{"compound": "Pca2_1 ZrO2 (011) slab in vacuum (8 cation layers)", "system": "polar axis c, at -1.5% biaxial strain, with 1 × (OH⁻ added on the positive face and H⁺ added on the negative face) per 37 Å² cell", "method": "one-shot HSE06 on r2SCAN+rVV10 orbitals and geometries", "remark": "not checked against measurements; the bare film is only metastable; sensitive to the arrangement of H", "IE shift vs. bare film (from bulk Ev, avg. of both faces) [eV]": 0.20}
{"compound": "isolated slab with 8 metal-atom layers built from bulk P42/nmc HfO2 in the (112) orientation", "system": "indexed on a 3.6 × 3.6 × 5.2 Å cell, with 3 × (O replaced by 2 F) on each face per 36 Å² cell", "method": "one-shot HSE06 on r2SCAN+rVV10 orbitals and geometries", "remark": "not checked against measurements; the bare film is only metastable; it may have no barrier to the lower form; only metastable", "IE shift vs. bare film (from bulk Ev, avg. of both faces) [eV]": 3.82}
{"compound": "Pca2_1 Hf0.5Zr0.5O2 (111) slab in vacuum (4 cation layers)", "system": "polar axis c, Hf and Zr in alternate planes, with 4 H2O taken up on each face and 1 × (H⁺ taken off on the positive face and H⁺ added on the negative face) per 45 Å² cell", "method": "one-shot HSE06 on r2SCAN+rVV10 orbitals and geometries", "remark": "not checked against measurements; some molecules are loosely bound and turn easily; sensitive to the arrangement of H", "IE shift vs. bare film (from bulk Ev, avg. of both faces) [eV]": -1.50}
{"compound": "6-cation-layer (10-11) free-standing slab of La2O3 in the hexagonal P-3m1 phase", "system": "indexed on a 3.9 × 3.9 × 6.1 Å cell, 2×1 cell, with 3 HF taken up on each face per 55 Å² cell", "method": "one-shot HSE06 on r2SCAN+rVV10 orbitals and geometries", "remark": "not checked against measurements; sensitive to the arrangement of H", "IE shift vs. bare film (from bulk Ev, avg. of both faces) [eV]": 3.90}